Simulation summary

1. Ba3MnUS6 (space group R-3c), at 300 K: r²SCAN+rVV10 frequency below which heat is carried in 100 nm grains (50%) 46 cm-1, frequency below which heat is carried in 100 nm grains (90%) 173 cm-1
2. CaPO3F·2H2O (space group P-1, no. 2): r²SCAN+rVV10 rms displacement at 298 K (Ca, a) 0.100 Å, rms displacement at 298 K (Ca, b) 0.105 Å, rms displacement at 298 K (Ca, c) 0.100 Å, rms displacement at 298 K (H, a) 0.187 Å, rms displacement at 298 K (H, b) 0.180 Å, rms displacement at 298 K (H, c) 0.170 Å